| crystal | system | functional | remark | NQCC C_Q for Ga-71 [MHz] |
|---|---|---|---|---|
| a-InGaZnO4 (cooling rate 3 K/ps) | Ga atom (bonded to 4 O at 1.83 to 1.91 Å), undefected host, quenched structure no. 3 | r2SCAN with semicore states | such values missed their lab check; a learned potential made the glass | -11.8 |